DFT results

crystal & space group & system & method & remark & isotropic ²⁷Al HFCC [MHz] & ²⁷Al anisotropic hyperfine constant b (A∥ = a + 2b) [MHz] \\
\hline
aluminum nitride & - & Hf-Zn pair (HfAl–ZnAl), charge +1, spin 1/2, about Cs symmetry, nucleus: Al with 4 N at 1.89 to 1.90 Å, 2.89 Å from the atom with the most spin & hybrid DFT (HSE06) & the isotropic part lacks core polarization & 7.00 & 0.41 \\
alpha-Al2O3 & R-3c & C on Al's site next to Zn on Al's site, charge +3, spin 3/2, about C3 symmetry, nucleus: Al with 6 O at 1.84 to 2.00 Å, 1.86 Å from the atom with the most spin, mean of 3 alike & r2SCAN on HSE06 geometries & a state with opposed spins is lower; the ground state is unsure; the isotropic part lacks core polarization & -6.63 & 0.35 \\